Calculated properties

compound  symmetry  system  theory  result
Co7Cu2Ag  Amm2  -  DFT (r2SCAN)  volume per atom 11.6 Å³ per atom
Cs4KH5  R-3m, rhombohedral  (11-20) surface plane, thickness t = 8.6 Å  N12-SX  ionization potential (IP) 3.43 eV